DFT results

Within Boltzmann equation in PET-MAD, on a structure that the potential relaxed and DFT didn't, rhombohedral Mg<sub>2</sub>TiGeO<sub>6</sub> in R3, No. 146 (temperature: 300) is found to have a ratio of coherences' conductivity κ<sub>C</sub> to total lattice thermal conductivity at 300 K (Boltzmann equation, machine-learned force field) of 5.01 %, a four-phonon scattering rate normalized to the total rate for heat-carrying phonons at 300 K (BTE with MLP force constants) of 3.2 %, a MFP below which phonons contribute 50% of κ<sub>lat</sub> at 300 K (ML potential, BTE) of 41.0 nm, an aa component of the lattice thermal conductivity tensor at 300 K (phonon Boltzmann equation, ML interatomic potential) of 10.64 W/(m K), a lattice thermal conductivity κ<sub>b</sub> at 300 K from BTE calculations with an ML potential of 10.64 W/(m K) and a κ<sub>L</sub>,c(300 K) from MLIP + phonon BTE of 9.37 W/(m K).
tetragonal RhIrTeO<sub>6</sub> in P4<sub>2</sub>nm, No. 102 was studied in HSE, where its calculated electronic band gap equals 1.1 eV.
monoclinic Bi<sub>2</sub>O<sub>2</sub>(TeO<sub>3</sub>) in C2/c, No. 15 was studied in r²SCAN+rVV10, where its lowest zone-center optical phonon frequency equals 17 cm-1 and its top of the phonon spectrum at Γ with the LO–TO correction applied equals 767 cm-1.
Within r²SCAN, orthorhombic LiCu<sub>2</sub>Mn<sub>6</sub>Te<sub>9</sub> in Pmmn, No. 59 is found to have a volume per atom of 29 Å³/atom.
monoclinic Ni<sub>2</sub>IrPt<sub>2</sub> in C2/m, No. 12 was studied in r²SCAN+rVV10, where its shear modulus equals 110 GPa and its Young modulus equals 291 GPa.
Within HSE, orthorhombic BeB<sub>2</sub>CN<sub>4</sub> in Pmmn, No. 59 is found to have a formation energy per atom of -0.9 eV atom⁻¹.
LiPdPtSb in P4/nmm was studied in r²SCAN, where its D<sub>calc</sub> equals 11.25 g/cm^3, its E<sub>coh</sub> equals 4.02 eV atom⁻¹ and its density of states at the Fermi energy equals 0.399 per eV per atom.
orthorhombic MgIr<sub>2</sub>Sn<sub>2</sub> in Pmmn, No. 59 was studied in phonons alone in PBEsol, at 300 K, where its electron mean free path at 300 K equals 8.1 nm.
rhombohedral YNi<sub>4</sub>In<sub>3</sub>O<sub>14</sub> in R-3m, No. 166 was studied in r²SCAN+U, where its shear modulus equals 118 GPa and its Young modulus equals 300 GPa.
hexagonal HfBeSi in P6<sub>3</sub>/mmc, No. 194 was studied in GGA-PBEsol, where its volume per atom equals 14 Å³/atom.
Within r²SCAN+rVV10, trigonal BiInSnGeTe<sub>6</sub> in P-3, No. 147 is found to have a formation energy per atom of -0.2 eV atom⁻¹.
NF3 in I-43d was studied in HSE, where its calculated electronic band gap equals 9.2 eV.
ScRh3O6 in R3 was studied in DD-RSH-CAM with spin-orbit coupling, where its calculated excess of the smallest direct bandgap over the fundamental bandgap at the DD-RSH-CAM level equals 0.08 eV.
Within MPB, on r²SCAN with the gap of HSE06, LiB6C in Amm2 is found to have a shortest anomalous-dispersion wavelength λ<sub>min</sub> of a waveguide of 721 nm.
ZrWRe2N6 in Ama2 was studied in HSE, where its calculated minimum direct band gap equals 0.42 eV.
Na2PbNiO4 in C2/c was studied in r²SCAN+U, where its formation energy per atom equals -1.4 eV atom⁻¹.
Within r²SCAN, rhombohedral ZrNb<sub>6</sub> in R-3, No. 148 is found to have an α²F-weighted log-average phonon energy from r2SCAN of 7.4 meV, a clean-limit London penetration depth (r2SCAN) of 57 nm, a coherence length ξ of the defect-free superconductor calculated with the r2SCAN functional of 6 nm, a r2SCAN superconducting gap anisotropy on the Fermi surface of 16 % and a λ⟨ω²⟩ (r2SCAN) of 373 meV².
Lu2S3 in R-3c (carriers: electrons, per-atom: 0.1) was studied in r²SCAN, where its r2SCAN superconducting transition temperature at a doping of 0.1 electrons per atom equals 2.6 K, its superconducting critical temperature T<sub>c</sub> at an electron doping of 0.1 per atom (anisotropic theory, r2SCAN) equals 2.7 K, its r2SCAN electron-phonon coupling constant λ at a doping of 0.1 electrons per atom equals 0.56 and its Allen-Dynes logarithmic average frequency ω<sub>ln</sub> for n-type doping of 0.1 carriers per atom, calculated with r2SCAN equals 13.7 meV.
Within r²SCAN+rVV10 with independent particles and HSE06's gap, where absorption reaches 1 per μm, monoclinic MgP<sub>4</sub>Te in P2<sub>1</sub>, No. 4 is found to have an optical absorption edge taken at α = 1 μm⁻¹ of 0.68 eV.
Within HSE06 with spin-orbit coupling where it matters, at 300 K, InAsSe3 in R3m is found to have a conduction-band DOS effective mass from HSE06 of 0.24 m_0.
Within r²SCAN+rVV10, orthorhombic Ba<sub>11</sub>InSb<sub>2</sub>As<sub>7</sub> in Iba2, No. 45 is found to have a volume per atom of 35 Å³/atom.
monoclinic Be<sub>2</sub>SiO<sub>4</sub> in Pc, No. 7 was studied in r²SCAN, where its net magnetization equals 0.0 Bohr magnetons per atom.
Within r²SCAN, from the optical spectrum, LiZn5N4 in P-42m (wavelength: 633, thickness: 10) is found to have a free-carrier plasma energy of 3.09 eV.
When ZnSnO3 (R3c) is measured, the band gap is 3.4 eV. LiNbO3-type ZnSnO3 in R3c was studied in an optimally tuned hybrid with spin-orbit coupling, where its calculated electronic band gap equals 3.7 eV.
monoclinic Cu<sub>2</sub>ZnSiTe<sub>2</sub>S<sub>2</sub> in C2, No. 5 was studied in r²SCANh, of the electrons alone, at long wavelengths, where its double refraction equals 0.127 and its optical index n equals 2.803.
Within r²SCAN, orthorhombic DyAlWO<sub>6</sub> in Pna2<sub>1</sub>, No. 33 is found to have a bulk modulus of 197 GPa.
LiNb3O5F6 in C2/c was studied in r²SCANh, where its volume per atom equals 14 Å³/atom.
Within r²SCAN, orthorhombic Y<sub>5</sub>Ge<sub>13</sub> in Cmme, No. 67 is found to have a shear modulus of 50 GPa and a Young modulus of 122 GPa.
When Ca2GeS4 (Pnma) is measured, the density is 2.66 g/cm³ (orthorhombic, calculated from X-ray cell). orthorhombic Ca<sub>2</sub>GeS<sub>4</sub> in Pnma, No. 62 was studied in r²SCAN+rVV10, where its D<sub>calc</sub> equals 2.67 g/cm^3, its E<sub>compound</sub> − E<sub>competing</sub> phases equals -21 meV per atom and its E<sub>coh</sub> equals 4.57 eV atom⁻¹.
Sc5MgRe4 in P4/mmm was studied in GGA-PBEsol, where its net magnetization equals 0.0 Bohr magnetons per atom.
Within HSE, trigonal InGa<sub>7</sub>N<sub>8</sub> in P3m1, No. 156 is found to have a calculated electronic band gap of 1.2 eV.
Within r²SCAN+U, with independent particles, FeNb11O12 in I4/mmm (gap: HSE06, wavelength: 365, period: 100, width: 30, height: 150) is found to have a n<sub>film</sub>(365 nm) of 1.93 and an imaginary part of the film's refractive index at 365 nm of 2.17.